When trigonal CoFe2 in P-3m1, #164 is calculated with DFT (r2SCAN), the compression modulus is 194 GPa.
We ran hybrid DFT (HSE06) on monoclinic lanthanum orthoantimonate (LaSbO4) in C2/c, #15 and found that its ΔE_f is -2.44 eV/atom.
We ran DFT-LDA on monoclinic ordered SrS0.8Se0.2 in C2/m, #12 (remark: doubtful: it includes the strain energy of another functional's geometry) and found that its ΔE_f is -2.41 eV/atom.
When monoclinic CoCr3Te8 in C2/m, #12 is calculated with r2SCAN+rVV10, the D(E) averaged from about 0.4 eV below to about 0.4 eV above E_F is 0.516 states/eV per atom, the degree of spin polarisation around E_F is 9.63 % and the maximum local spin moment is 3.050 μ_B.
When orthorhombic ordered Ru2Si0.5Ge0.5 in Pmn21, #31 is calculated with PET-OMat-S (machine-learned potential), the v_t (polycrystal) is 3.092 km s⁻¹ and the elastic-constant Debye temperature T_D is 431.6 K.
When a Pd(Cu) center in delafossite copper aluminum oxide in R-3m, #166 (1/16 substitution) is calculated with DFT (PBEsol), the energy of substitution is 0.75 eV.
When trigonal MoVP2 in P-3m1, #164 is calculated with vdW-DF3-opt1, the D(E) averaged from about 0.2 eV below to about 0.2 eV above E_F is 0.468 states/eV per atom and the average band velocity magnitude at E_F is 3.717 10⁵ m/s.
When an Y(La) center (site 1 of 3) in orthorhombic GaRu2La5 in Fmmm, #69 (1/20 substitution) is calculated with DFT (PBEsol), the a is 11.02 angstrom, the cell parameter along the b axis is 11.03 angstrom, the c-axis lattice parameter is 13.72 angstrom, the average distance from the dopant site to its 4 nearest neighbors is 3.025 angstrom and the relative change in volume per atom is -0.304 %.
When a (010)-oriented surface of orthorhombic PdK2S2 in Cmc21, #36 (11.5 Å thin film) is calculated with r2SCAN+SOC, the EA is 2.70 eV.
When a (010)-oriented surface of orthorhombic CrSnAgSe3 in Cmcm, #63 (7.2 Å thin film) is calculated with DFT (r2SCAN), the IP is 5.06 eV.
When monoclinic Bi3SbS2Se4 in Pm, #6 is calculated with rVV10, the compression modulus is 37 GPa.
We ran DFT (PBEsol) on triclinic BiHg5Te6 in P1, #1 (small pair separation) and found that its pair interaction energy (negative = attractive) is -0.384 eV.
When a (10-10)-oriented surface of hexagonal Al3IrTa2 in P63/mmc, #194 (13.3 Å thin film) is calculated with hybrid DFT (HSE06), the D(E) averaged from about 0.2 eV below to about 0.2 eV above E_F is 0.368 states/eV per atom.
We ran DFT (r2SCAN) on a (100)-oriented surface of orthorhombic Ga4Sc2La in Immm, #71 (6.1 Å thin film) and found that its surface energy is 1.34 J m⁻².
We ran DFT (PBEsol) on rhombohedral ordered Sr1.75Ca0.25RuGa in R3m, #160 and found that its atomic volume is 31.2 Å³ per atom.
When a neutral V(Bi) center in orthorhombic Bi2CdRa2 in Ibam, #72 (30-atom host supercell) is calculated with DFT (r2SCAN), the maximum host-atom displacement is 0.464 angstrom.
When a (10-10)-oriented surface of hexagonal Al6ZrSc2 in P6/mmm, #191 (19.9 Å thin film) is calculated with r2SCAN+rVV10, the work function φ is 4.41 eV.
We ran r2SCAN+rVV10 on a Sn(Ru) center in orthorhombic ordered RuCl2.5I0.5 in Amm2, #38 (1/8 substitution) and found that its D(E) averaged from about 0.4 eV below to about 0.4 eV above E_F is 0.577 states/eV per atom.
We ran hybrid DFT (HSE06) on Ta substituting for Mo in A15 Mo3Sn in Pm-3n (1 in 24) and found that its D(E) averaged from about 0.4 eV below to about 0.4 eV above E_F is 0.459 states/eV per atom.
When orthorhombic InAuPd5Sb in Amm2, #38 is calculated with DFT (r2SCAN), the atomic volume is 16.5 Å³ per atom.
When a (110)-oriented surface of cubic SnInAg in F-43m, #216 (11.7 Å thin film) is calculated with WC, the work function φ is 4.12 eV.
When monoclinic CdTlRbSe2 in C2/m, #12 is calculated with HISS, the electron effective mass is 0.56 m_e.
When rhombohedral InZn2La4 in R-3m, #166 is calculated with vdW-DF2, the D(E) averaged from about 0.4 eV below to about 0.4 eV above E_F is 1.118 states/eV per atom.
We ran mBEEF on a (100)-oriented surface of tetragonal NaBGeO4 in I-4, #82 (4.8 Å thin film) (remark: doubtful: it includes the strain energy of another functional's geometry) and found that its surface energy is 0.54 J m⁻².
When a neutral W(i) center in monoclinic ordered W0.75Mo0.25S1.75Se0.25 in Pm, #6 (24-atom host supercell) is calculated with optB88-vdW (remark: doubtful), the total spin moment per cell is 0.129 μ_B and the maximum local spin moment is 0.041 μ_B.
When a neutral O(i) center in trigonal ordered Hf0.75Ti0.25SSe in P-3m1, #164 (36-atom host supercell, chemical potentials taken from the elemental phases) is calculated with HSE06+D3(BJ) (remark: doubtful: it includes the strain energy of another functional's geometry), the E_f is -1.62 eV.
When a (010)-oriented surface of monoclinic ordered PbSe0.5Te0.5 in C2/m, #12 (17.8 Å thin film) is calculated with DFT-LDA, the IP is 4.97 eV.
We ran DFT (r2SCAN) on orthorhombic Al3ZrHfSc in Imm2, #44 and found that its calculated density is 5.761 g/cc, its mean nearest-neighbour distance is 2.966 angstrom, its a is 4.272 angstrom, its cell parameter along the b axis is 8.334 angstrom, its c-axis lattice parameter is 12.81 angstrom and its average distance between Zr and its 12 nearest neighbours is 2.994 angstrom.
We ran PET-MAD-S 1.6 (machine-learned potential) on trigonal Cd2RaAs2 in P-3m1, #164 and found that its ΔE_f is -0.69 eV/atom.
When η-Ti3N2 in R-3m, #166 is calculated with rMS-RPBEl, the calculated E_g is 0.00 eV.
When a (100)-oriented surface of monoclinic MnCoS3 in P21/m, #11 (17.0 Å thin film) is calculated with DFT (PBEsol), the mean nearest-neighbour distance is 2.213 angstrom, the separation of the film's two opposite outermost atomic planes is 16.39 angstrom and the minimum nearest-neighbour distance is 2.150 angstrom.
When tetragonal Al3Nb5 in I4/mcm, #140 is calculated with PET-OMAD-S (machine-learned potential), the lowest ω_opt(Γ) (< 0 if imaginary) is 59.31 cm-1.